Simulation summary

VReSe3S, sheet; PET-OMat-S (machine-learned potential); energy of mixing from VReS4 and VReSe4 as such sheets 2.869 meV/atom